MACE-MPA-0 (machine-learned potential) predicts that tetragonal Al4NiCoRu2 (P4/mmm) has a softest optical mode frequency at q = 0 (negative if unstable) of 133.7 1/cm.

PBEsol gives monoclinic HfPbNa2Se4 (P2/m) a cell volume per atom of 24.9 Å³ per atom.

HSE06 gives tetragonal InCuCo (I4mm) (P = 8 GPa) a cell volume per atom of 13.2 Å³ per atom.

HSE06 predicts that trigonal Si4CGe3 (P3m1) has a calculated bandgap energy of 0.00 eV.

SevenNet-0 (machine-learned potential) gives Sc2GeS4 (Fd-3m) an E_form of -1.40 eV atom⁻¹.

r2SCAN+D3(BJ) gives triclinic C4H5N3O2 (P1) an electron effective mass of 2.65 m_0.

HSE06 predicts that CsKPb2As2 (P3m1) has a calculated bandgap energy of 0.70 eV.

HSE06 gives monoclinic Cr2InNaO8 (C2/m) an In-site bond length averaged over the 6 nearest neighbours of 2.150 Å.

PBEsol predicts that cubic Au2Ge (Fm-3m) (lattice parameters set to Au2Si values) has an average DOS within approximately ±0.2 eV of the Fermi level of 0.365 states/eV per atom, a ⟨v_F⟩ of 11.24 10⁵ m/s, a Hill shear modulus of 20.66 GPa, a Young's modulus E in the Hill approximation of 59.56 GPa, an elastic stiffness coefficient c11 of 193.0 GPa and an elastic stiffness coefficient c12 of 157.5 GPa.

PET-MAD-S 1.6 (machine-learned potential) predicts that orthorhombic Sn2La2ZnMg (Immm) has a softest optical mode frequency at q = 0 (negative if unstable) of -49.34 1/cm.

MACE-MPA-0 (machine-learned potential) gives tetragonal NiCo4Fe5 (P4/mmm) a cell volume per atom of 11.7 Å³ per atom.

rVV10 predicts that rhombohedral MoTa4S10 (R3m) (lattice parameters set to Ta4MoSe10 values) has an average DOS within approximately ±0.4 eV of the Fermi level of 0.569 states/eV per atom.

rev-vdW-DF2 predicts that orthorhombic Bi4Cu2Ba (Cmmm) (-0.8% biaxial strain parallel to (010)) has a cell volume per atom of 28.0 Å³ per atom.

PET-OMat-S (machine-learned potential) predicts that monoclinic Al7InAs7Sb (Cm) has a bulk elastic modulus of 62 GPa.

PBEsol predicts that rhombohedral CuCd6 (R-3) has a unit-cell parameter a of 7.627 Å, a c-axis lattice parameter of 8.117 Å, a density of 8.992 g/cm3 and a mean nearest-neighbor separation of 2.855 Å.

MACE-MPA-0 (machine-learned potential) gives tetragonal Cu3Pt4Cr (I4/mmm) a bulk elastic modulus of 184 GPa.